Computed values

With r2SCAN, we obtain for an ordered alloy with Ge substituting for 1 of 16 Si atoms in Si (space group Fd-3m) (neutral Si15Ge cell of symmetry F-43m, in tension along [111], other stresses relaxed) a spacing of the Si-Si neighbours stretched most by the load at 0% strain in tension of 2.362 angstrom, a spacing of the Si-Si neighbours stretched most by the load at 1% strain in tension of 2.377 angstrom, a spacing of the Si-Si neighbours stretched most by the load at 2.5% strain in tension of 2.401 angstrom, a spacing of the Si-Si neighbours stretched most by the load at 5% strain in tension of 2.445 angstrom, a spacing of the Si-Si neighbours stretched most by the load at 7.5% strain in tension of 2.495 angstrom and a spacing of the Si-Si neighbours stretched most by the load at 10% strain in tension of 2.551 angstrom.